Crystal, Case, Functional, Remark, Result
IrF on CO-precovered Ir(211) (7.3 CO/nm²), in-plane cell area 1.09 nm², optB88-vdW//rev-vdW-DF2, "the same calculation in rev-vdW-DF2 missed its lab check on clean surfaces; the layer rearranges into a higher form than its reference, and a lower one may exist; the layer has a lower arrangement that the search missed", "E_form (ref. Ir(s), HF(g), H2(g)) 0.14 eV; ΔΔE_ads vs. clean surface (positive = weaker binding) 0.45 eV"
interstitial O in amorphous InGaZnO4, "at a site where it rests at charge 0 as a peroxide ion, with O bonded to Ga at 1.88 Å, Zn at 1.98 Å, and O bonded to Zn at 2.02 Å, In at 2.45 Å, Fermi level at the conduction band minimum, against ½O2", HSE06 (relaxed in HSE06), "a learned potential made the glass; not checked against measurements, and a related check on crystals missed; one site in one model; includes a lasting rearrangement of the glass", energy of formation for charge state -1 -0.04 eV; energy of formation for charge state -2 -1.51 eV
"SiFN(CH3)2/δ-Ni2Si(100) (Ni-terminated, axes b < a < c)", -, rev-vdW-DF2, this method missed its lab check, "formation energy relative to CH4(g), NH3(g), SiH4(g), HF(g) and H2(g) -1.49 eV"
SiH3SiH2SiH2 adsorbed on Si-terminated ZrSi2(021) (axes c < a < b), -, r2SCAN+rVV10//rev-vdW-DF2, the same calculation in rev-vdW-DF2 missed its lab check, ΔE_form (ref. SiH4(g) and H2(g)) -1.55 eV
TiNI on the N/Ti-terminated (100) surface of TiN, -, RPBE//rev-vdW-DF2, the same calculation in rev-vdW-DF2 missed its lab check, "formation energy relative to Ti(s), HI(g), NH3(g) and H2(g) -1.04 eV"
hydrogen interstitial (H_i) in a-In-Ga-Zn-O with In:Ga:Zn = 2:1:2, "mean across 3 OH sites, each with 1 In and 1 Zn next to its O, Fermi level at the bottom of the conduction band, with respect to ½H2", hybrid DFT (HSE06), a learned potential made the glass; not checked against measurements, energy of formation for charge state +1 -0.69 eV
adsorbed WI2 on W(110), -, r2SCAN+rVV10//rev-vdW-DF2, "the same calculation in rev-vdW-DF2 missed its lab check; a bond is so stretched that an adsorbate may be little more than its pieces; some starts fell apart, so it may be short-lived", "E_form (ref. W(s), HI(g), H2(g)) -3.81 eV"
"F-doped amorphous In-Ga-O (one F_O, In:Ga = 2:1)", "O site, d(O–Ga) = 1.87, 1.92 Å and d(O–In) = 2.24 Å in the pristine structure, EF = E_CBM, chemical potentials from ½F2 and ½O2", HSE06 (relaxed in HSE06), a learned potential made the glass; not checked against measurements; one site in one model; may include the glass's own relaxation, energy of formation for charge state +1 -1.41 eV
surface-bound Ru(CH3C(CH2)CC(CH2)CH3) on ruthenium (10-11), -, rev-vdW-DF2, this method missed its lab check, "E_form (ref. Ru(s), CH4(g), H2(g)) 5.06 eV"
"C2H5 adsorbed on the CN-precovered (4.3 nm⁻²), Al/Ni-terminated NiAl(110) surface", in-plane cell area 0.94 nm², r2SCAN+rVV10//rev-vdW-DF2, the same calculation in rev-vdW-DF2 missed its lab check on clean surfaces; the search may have missed a lower arrangement of the layer, ΔE_form (ref. CH4(g) and H2(g)) 1.52 eV; ΔΔE_ads vs. clean surface (positive = weaker binding) -0.14 eV
CH2N adsorbed on (10-11)-oriented ε-TaN terminated by nitrogen atoms, -, r2SCAN+rVV10//rev-vdW-DF2, the same calculation in rev-vdW-DF2 missed its lab check, "reaction energy to form it from the gases CH4, NH3 and H2 -0.34 eV"
Al(N(CH3)3) adsorbed on Pt(111), -, RPBE//rev-vdW-DF2, the same calculation in rev-vdW-DF2 missed its lab check, "formation energy relative to Al(s), CH4(g), NH3(g) and H2(g) 0.55 eV"